Calculated properties

At the RPBE level, the jump of one solute Co atom into a neighboring Ru vacancy in Ru (P63/mmc) (2.7 Å jump with fractional vector 1, 1, 0) (remark: not checked against measurements) shows an energy barrier of 1.47 eV.
At the GGA-PBEsol level, anatase TiO₂ with 1 Ti replaced by Si in a supercell of 8 formula units ((101) film at -2% biaxial strain, space group Cm, the ideal anatase cell's axes) (remark: not checked against measurements) shows a lattice constant a of 3.766 Å, a lattice constant b of 3.654 Å, a lattice constant c of 9.417 Å, a volume per formula unit of 32.37 Å³ and a largest deviation of a cell angle from 90° of 2.5 degrees.
At the r²SCAN+rVV10 level, (110) MgF₂ (1.58 nm² slab cell) shows a highest occupied level of the slab (relative to vacuum) of -9.19 eV and a lowest unoccupied level of the slab (relative to vacuum) of -2.39 eV.
According to PBEsol on HSE06 geometries, Pt on Si's site next to interstitial O in diamond cubic Si (Fd-3m) (charge -1, spin 1/2, about Cs symmetry, nucleus: Pt with 4 Si at 2.29 to 2.34 Å, part of the defect and with the most spin) (remark: transition-metal guests' couplings missed their lab check; not a gapped ground state in this method; sensitive to the k-mesh; much of the isotropic part may be the PAW potential's error; rough, as it's sensitive to the k-mesh; the orbital term is left out, and may be large) has an isotropic ¹⁹⁵Pt hyperfine coupling a of -95 MHz.